When Ba2 S2 Se3 Si1 (Cm) is calculated with hybrid DFT (HSE06) (remark: doubtful: it includes the strain energy of another functional's geometry), the Ba2SiSe5–Ba2SiS5 mixing energy (Cm endmembers as reference) is 16.73 meV per atom.